We ran BEEF-vdW on CaMg (Pm-3m) and found that its volume is 32 Å³/atom.